1. gas-phase reaction SiH4 + H2O → SiH3(OH) + H2: transition-state theory on PBE0-D3(BJ) (remark: not checked against measurements; the barrier from the reactants' complex may be much higher) log10 of the pseudo-first-order rate coefficient (s⁻¹) at 200 °C under 100 Pa of the co-reactant -12.1, log10 of the pseudo-first-order rate coefficient (s⁻¹) at 300 °C under 100 Pa of the co-reactant -9.3, log10 of the pseudo-first-order rate coefficient (s⁻¹) at 400 °C under 100 Pa of the co-reactant -7.3
2. gas-phase reaction WCp2H2 + H2O → WCp2H(OH) + H2: transition-state theory on CCSD(T)//PBE0-D3(BJ) (remark: not checked against measurements; the barrier from the reactants' complex may be much higher) log10 of the pseudo-first-order rate coefficient (s⁻¹) at 200 °C under 100 Pa of the co-reactant -20.4, log10 of the pseudo-first-order rate coefficient (s⁻¹) at 300 °C under 100 Pa of the co-reactant -16.4, log10 of the pseudo-first-order rate coefficient (s⁻¹) at 400 °C under 100 Pa of the co-reactant -13.5
3. the gas-phase reaction InEt3 + NH3 → InEt2(NH2) + C2H6: transition-state theory on CCSD(T)//PBE0-D3(BJ) (remark: not checked against measurements; the barrier from the reactants' complex may be much higher) log10 of the pseudo-first-order rate coefficient (s⁻¹) at 200 °C under 100 Pa of the co-reactant -5.2, log10 of the pseudo-first-order rate coefficient (s⁻¹) at 300 °C under 100 Pa of the co-reactant -3.8, log10 of the pseudo-first-order rate coefficient (s⁻¹) at 400 °C under 100 Pa of the co-reactant -2.9
4. gas-phase reaction HfCp(NMe2)3 + HF → HfF(NMe2)3 + CpH: transition-state theory on ωB97M(2)//PBE0-D3(BJ) (remark: not checked against measurements; the barrier from the reactants' complex may be much higher) log10 of the pseudo-first-order rate coefficient (s⁻¹) at 200 °C under 100 Pa of the co-reactant -2.6, log10 of the pseudo-first-order rate coefficient (s⁻¹) at 300 °C under 100 Pa of the co-reactant -1.8, log10 of the pseudo-first-order rate coefficient (s⁻¹) at 400 °C under 100 Pa of the co-reactant -1.2
5. gas-phase reaction Ge(OtBu)4 + HF → GeF(OtBu)3 + tBuOH: transition-state theory on r²SCAN-D4//PBE0-D3(BJ) (remark: not checked against measurements; the barrier from the reactants' complex may be much higher) log10 of the pseudo-first-order rate coefficient (s⁻¹) at 200 °C under 100 Pa of the co-reactant -0.3, log10 of the pseudo-first-order rate coefficient (s⁻¹) at 300 °C under 100 Pa of the co-reactant 0.2, log10 of the pseudo-first-order rate coefficient (s⁻¹) at 400 °C under 100 Pa of the co-reactant 0.6
6. gas-phase reaction Zr(MeCp)2Me(OMe) + NH3 → Zr(MeCp)2Me(NH2) + MeOH: transition-state theory on r²SCAN-D4//ωB97M-V (remark: not checked against measurements; the saddle lies below the separated products; the barrier from the reactants' complex may be much higher) log10 of the pseudo-first-order rate coefficient (s⁻¹) at 200 °C under 100 Pa of the co-reactant -5.9, log10 of the pseudo-first-order rate coefficient (s⁻¹) at 300 °C under 100 Pa of the co-reactant -4.6, log10 of the pseudo-first-order rate coefficient (s⁻¹) at 400 °C under 100 Pa of the co-reactant -3.8
7. gas-phase reaction YCp3 + HF → YCp2F + CpH: transition-state theory on r²SCAN-D4//PBE0-D3(BJ) (remark: not checked against measurements; the saddle lies below the separated products; the reactants first form a complex; the barrier from the reactants' complex may be much higher; at the collision or kT/h limit) log10 of the pseudo-first-order rate coefficient (s⁻¹) at 200 °C under 100 Pa of the co-reactant 6.9, log10 of the pseudo-first-order rate coefficient (s⁻¹) at 300 °C under 100 Pa of the co-reactant 6.9, log10 of the pseudo-first-order rate coefficient (s⁻¹) at 400 °C under 100 Pa of the co-reactant 6.9
8. gas-phase reaction VEt4 + H2O → VEt3(OH) + C2H6: transition-state theory on ωB97M-V//PBE0-D3(BJ) (remark: not checked against measurements; the barrier from the reactants' complex may be much higher) log10 of the pseudo-first-order rate coefficient (s⁻¹) at 200 °C under 100 Pa of the co-reactant -2.4, log10 of the pseudo-first-order rate coefficient (s⁻¹) at 300 °C under 100 Pa of the co-reactant -1.6, log10 of the pseudo-first-order rate coefficient (s⁻¹) at 400 °C under 100 Pa of the co-reactant -1.1
9. gas-phase reaction SiHCl3 + HF → SiHFCl2 + HCl: transition-state theory on CCSD(T)//PBE0-D3(BJ) (remark: not checked against measurements; the barrier from the reactants' complex may be much higher) log10 of the pseudo-first-order rate coefficient (s⁻¹) at 200 °C under 100 Pa of the co-reactant -10.2, log10 of the pseudo-first-order rate coefficient (s⁻¹) at 300 °C under 100 Pa of the co-reactant -7.9, log10 of the pseudo-first-order rate coefficient (s⁻¹) at 400 °C under 100 Pa of the co-reactant -6.2
10. the gas-phase reaction ZrH4 + H2S → ZrH3(SH) + H2: transition-state theory on ωB97M-V//PBE0-D3(BJ) (remark: not checked against measurements; the reactants first form a complex; the barrier from the reactants' complex may be much higher) log10 of the pseudo-first-order rate coefficient (s⁻¹) at 200 °C under 100 Pa of the co-reactant 6.8, log10 of the pseudo-first-order rate coefficient (s⁻¹) at 300 °C under 100 Pa of the co-reactant 6.4, log10 of the pseudo-first-order rate coefficient (s⁻¹) at 400 °C under 100 Pa of the co-reactant 6.1
11. gas-phase reaction Y(EtCp)3 + HF → Y(EtCp)2F + EtCpH: transition-state theory on r²SCAN-D4//PBE0-D3(BJ) (remark: not checked against measurements; the reactants first form a complex; the barrier from the reactants' complex may be much higher) log10 of the pseudo-first-order rate coefficient (s⁻¹) at 300 °C under 100 Pa of the co-reactant 6.5, log10 of the pseudo-first-order rate coefficient (s⁻¹) at 400 °C under 100 Pa of the co-reactant 5.9
12. the gas-phase reaction SiH2I2 + H2O → SiH2I(OH) + HI: transition-state theory on PBE0-D3(BJ) (remark: not checked against measurements; the barrier from the reactants' complex may be much higher) log10 of the pseudo-first-order rate coefficient (s⁻¹) at 200 °C under 100 Pa of the co-reactant -2.0, log10 of the pseudo-first-order rate coefficient (s⁻¹) at 300 °C under 100 Pa of the co-reactant -1.2, log10 of the pseudo-first-order rate coefficient (s⁻¹) at 400 °C under 100 Pa of the co-reactant -0.7